DFT results

Q: What does Boltzmann equation in PET-OMat, on a structure that the potential relaxed and DFT didn't give for GdCuO2 (R-3m) (temperature: 300) (remark: without scattering by spins)?
A: The κph,b (300 K, MLIP + BTE) is 13.08 W/m·K and the lattice thermal conductivity along the c axis at 300 K (BTE, MLIP) is 17.32 W/m·K.

Task: estimate the Boltzmann equation in PET-OMat, on a structure that the potential relaxed and DFT didn't result for CsCuF3 (I4/mcm) (temperature: 300) (remark: without scattering by spins).
Answer: κph,b (300 K, MLIP + BTE) 0.88 W/m·K and lattice thermal conductivity along the c axis at 300 K (BTE, MLIP) 2.80 W/m·K

Q: What does Boltzmann equation in PET-OMat, on a structure that the potential relaxed and DFT didn't give for MnPdPt2O6 (Cmmm) (temperature: 300) (remark: without scattering by spins)?
A: The κph,b (300 K, MLIP + BTE) is 19.39 W/m·K and the lattice thermal conductivity along the c axis at 300 K (BTE, MLIP) is 45.03 W/m·K.

Q: What does Boltzmann equation in PET-MAD, on a structure that the potential relaxed and DFT didn't give for RuZnSn (Fdd2) (temperature: 300) (remark: without scattering by electrons)?
A: The κph,b (300 K, MLIP + BTE) is 5.07 W/m·K and the lattice thermal conductivity along the c axis at 300 K (BTE, MLIP) is 3.37 W/m·K.

Task: estimate the Boltzmann equation in PET-OMat, on a structure that the potential relaxed and DFT didn't result for MnGe4Te2 (P-3m1) (temperature: 300) (remark: without scattering by electrons or spins; metallic, and in good metals electrons carry most of the heat; the lattice part leaves out scattering by electrons, so may be too high).
Answer: κph,b (300 K, MLIP + BTE) 6.33 W/m·K and lattice thermal conductivity along the c axis at 300 K (BTE, MLIP) 3.15 W/m·K

Task: estimate the Boltzmann equation in PET-OMat, on a structure that the potential relaxed and DFT didn't result for Mn3H2F8 (C2/m) (temperature: 300) (remark: without scattering by spins).
Answer: κph,b (300 K, MLIP + BTE) 3.31 W/m·K and lattice thermal conductivity along the c axis at 300 K (BTE, MLIP) 1.47 W/m·K

Task: estimate the Boltzmann equation in PET-OMat, on a structure that the potential relaxed and DFT didn't result for Rb2Mn3Te4 (Ibam) (temperature: 300) (remark: without scattering by spins).
Answer: κph,b (300 K, MLIP + BTE) 0.59 W/m·K and lattice thermal conductivity along the c axis at 300 K (BTE, MLIP) 0.27 W/m·K